Calculated properties

1. gaseous Hf(SiCl3)(NMe2)3⁺, doublet, rearranged, cation of: tris(dimethylamido)(trichlorosilyl)hafnium: ωB97X-D3(BJ) Hirshfeld atomic charge of Hf 0.59 e, Hirshfeld spin population on the Hf atom 0.00